DFT results

When a surface O atom (bonded to 3 Zr, and to Zr of the adsorbate; 1.9 Å below the adsorbate-free surface's top heavy atom) beside the adsorbed product of the step O-H* + (O)2Zr(NMe2)2* → (O)3Zr(NMe2)* + HNMe2 (earlier: Zr(NMe2)4 binds at O-H and loses NMe2 as HNMe2, then the grafted group loses NMe2 as HNMe2 to another O-H) on monoclinic ZrO$_{2}$($\bar{1}$11) hydroxylated to 4.5 bridged OH groups/nm² (adsorbed at a surface density of 0.75 × 10¹⁴ per cm²) is calculated with r²SCAN+rVV10 (remark: the product may have lower forms), the minimum bond distance r$_{min}$(O–Zr) is 2.09 Å, the longest O–Zr bond is 2.22 Å and the distance from surface O to the bonded Zr atom of the adsorbate is 2.74 Å.